Simulation summary

Task: estimate the ωB97X-D3(BJ) result for the protonolysis reaction RhCl3(g) + CH3CH2OH(g) → Rh(CH3CH2O)Cl2(g) + HCl(g).
Answer: length of the new rhodium–oxygen bond in the first reaction product 1.79 Å, MBO of the newly formed Rh–O bond in product 1 1.04, Hirshfeld partial charge on the Rh atom of the first product 0.47 e, H-Cl bond length in the second product (bond formed by the reaction) 1.28 Å and Mayer bond order (MBO) of the newly formed H–Cl bond in the second product 0.99

Task: estimate the ωB97X-D3(BJ) result for the product complex of the gas-phase ligand exchange Rh(hfac)(CO)2 + Al(CH3)2Cl → RhCl(CO)2 + Al(hfac)(CH3)2 (singlet; hfac: hexafluoroacetylacetonate).
Answer: d(Rh–O) for the bond broken by the reaction 3.23 Å, Mayer bond index of the Rh-O bond that the reaction cleaves 0.00, d(Al–Cl) for the bond broken by the reaction 2.39 Å, Mayer bond index of the Al-Cl bond that the reaction cleaves 0.50, Rh–Cl distance (bond formed in the reaction) 2.36 Å and Mayer bond order for the rhodium–chlorine bond established in the course of the reaction 0.63